α-GaAgO2 was studied in r²SCAN+D3(BJ), where its theoretical E_g equals 1.1 eV. Experiment gives GaAgO2 (R-3m) a band gap of 2.38 eV (α, delafossite). Within r²SCAN0, monoclinic Al2Mg3P4 in C2/c is found to have a theoretical E_g of 2.9 eV. Cd2Hg2S3Se in Pm (-2.25% biaxial strain in the (010) plane, other dimensions held) was studied in DFT-r2SCAN, where its theoretical E_g equals 0.5 eV. Within DSH, tetragonal Mg4CsSbAs2 in P4/mmm (+1% (100) biaxial strain) is found to have a theoretical E_g of 1.8 eV. Within HSE12s, monoclinic Fe16RuCo in C2/m is found to have a theoretical E_g of 0.0 eV. orthorhombic Ni7PdPtFe3 in Pmmm (+3.6% shear deformation between [010] and [001]) was studied in DFT-r2SCAN, where its theoretical E_g equals 0.0 eV. orthorhombic AuPt2Ni2Sc in Imm2 (+1.6% (001) biaxial strain) was studied in DFT-HSE06, where its theoretical E_g equals 0.0 eV. Within DFT (LDA), tetragonal Au3Mn5 in P4/mmm (remark: not the ground state) is found to have a theoretical E_g of 0.0 eV. Within DFT-PBEsol, MgC2 in P42/mnm (+1.5% biaxial strain in the (110) plane, other dimensions held) is found to have a theoretical E_g of 2.4 eV. Within vdW-DF-C09, orthorhombic SnCdTi6 in Pmm2 (cell parameters taken from Ti6InSn) is found to have a theoretical E_g of 0.0 eV. Within DFT-HSE06, V2MoS4Se2 in P-6m2 is found to have a theoretical E_g of 0.0 eV. Within DFT-r2SCAN, orthorhombic ZnCu2GeS4 (+1.6% uniaxial strain parallel to [010]) is found to have a theoretical E_g of 0.9 eV. In the lab, unstrained ZnCu2GeS4 (wurtz-stannite, Pmn21) shows a band gap of 2.25 eV (direct).